{"compound": "cubic ZnS", "experiment": "band gap = 3.54 eV (sphalerite, 298 K)", "method": "TASK", "calculated band gap [eV]": 3.81}